When amorphous La88Si12 oxide is calculated with r²SCAN+rVV10 (remark: a learned potential made the glass; this method failed its lab check; its conductivities tend to be low), the Allen–Feldman thermal conductivity κAF at 300 K is 0.701 W m-1 K-1 and the 300 K thermal diffusivity is 0.337 mm²/s.